Computed values

Task: estimate the PBE result for PbSnAs2 (I-42d) (remark: doubtful).
Answer: density of states N(E) averaged over approximately E_F ± 0.2 eV 0.152 states/eV per atom